DFT results

We ran r2SCAN on La2Pd3GaAl4 (P-4m2, tetragonal) and found that its average net Bader charge per La atom is 1.53 e, its average net Bader charge per Pd atom is -2.34 e, its average net Bader charge per Ga atom is -1.20 e and its average net Bader charge per Al atom is 1.29 e.